Calculations on W5SiB2 (I4/mcm) with DFT (r2SCAN) yield an E_form of -0.27 eV/atom.
Calculations on GaP, doped with 10^16.75 cm⁻³ Mg, grown at 1000 °C with anion share 0.3 and 10^−1 bar of hydrogen, annealed at 550 °C with VASP (PBEsol with hybrid band edges) yield a log₁₀ of the valence-band hole concentration in cm⁻³ of 16.74, an acceptor binding energy of 0.0392 eV, a log10 of the compensating charge density in e/cm³ of 12.66, a log₁₀ of the solute saturation concentration in cm⁻³ of 18.24 and a μ − μ_sat of -0.702 eV.
Calculations on orthorhombic AgCdSb2O7 (Imma, orthorhombic) with DFT (r2SCAN) yield an E_form of -1.27 eV/atom.
Calculations on PbSbO2Cl (Cmcm) with HSE06+D3 yield a calculated Eg (direct) of 2.75 eV, a ρ of 7.29 g/cm^3 and an E_compound − E_competing phases of -71 meV per atom. Experimentally, PbSbO2Cl (Cmcm) has a density of 7.02 g/cm³ (nadorite).